| Compound | Space group | System | Functional | Theoretical band gap [eV] |
|---|---|---|---|---|
| lanthanum palladium arsenide (LaPdAs) | P6_3/mmc, hexagonal | (11-20) slab, 4.4 Å thick film | DFT (PBEsol) | 0.52 |
| HfZrRuCo | F-43m | (110) surface, 6.7 Å film | PBEsol+DMFT | 0.00 |